DFT results

amorphous HfO2 with 6.7 OH per nm², reaction SiH4 → SiH3* + H*, 1.19 nm² cell, gas at 10 Pa | transition-state theory on HSE06-D3(BJ)//r2SCAN+rVV10 (remark: r2SCAN+rVV10 missed its lab check on sticking probabilities; a higher saddle may lie on the way; one patch of a glass that a learned potential made; other bonds change too; the product can fall back, so it assumes a further step that takes 1 s; the saddle covers only part of the step; with estimated vibrations) | lg(r_net / s⁻¹) per site, competing pathways excluded, T = 150 °C: -15.5 | lg(r_net / s⁻¹) per site, competing pathways excluded, T = 250 °C: -15.0 | lg(r_net / s⁻¹) per site, competing pathways excluded, T = 350 °C: -14.6 | lg(r_net / s⁻¹) per site, competing pathways excluded, T = 450 °C: -14.4
amorphous SiO₂ with 4.1 OH per 100 Å² of surface, reaction O-H* + Mo(cht)(CO)3 → O-Mo(CO)3(cht·H)* (Mo(cht)(CO)3 = tricarbonyl(cycloheptatriene)molybdenum) at a full inhibitor layer of trimethoxy(propyl)silane (bound by Si(nPr)(OMe)3 + H* → SiC5H13O2* + CH4O; 2.8 per nm²), less one molecule per cell,, lateral cell area 1.45 nm², under 10 Pa of gas | transition-state theory on optB88-vdW//r2SCAN+rVV10 (remark: not checked against measurements; an unconfirmed saddle; one patch of a glass that a learned potential made; the product can fall back, so it assumes a further step that takes 1 s; the slab has a lower form; with estimated vibrations) | lg(r_net / s⁻¹) per site, competing pathways excluded, T = 150 °C: -7.7 | lg(r_net / s⁻¹) per site, competing pathways excluded, T = 250 °C: -8.8 | lg(r_net / s⁻¹) per site, competing pathways excluded, T = 350 °C: -9.7